a-InGaZnO4, O atom (neighbours Ga at 1.87 Å (which has 4 O), Zn at 1.90 Å (4 O), In at 2.10 Å (5 O)), defect-free, melt-quenched sample 2, broadened by 1 eV, energy scale aligned to the experimental peak of ZnO; r2SCAN with half a core hole (remark: not checked against measurements; a learned potential made the glass); O K-edge absorption cross section at the 1st of 2 peaks 0.91 Mb; absolute height of the 2nd of 2 peaks in the oxygen K-edge absorption spectrum 1.16 Mb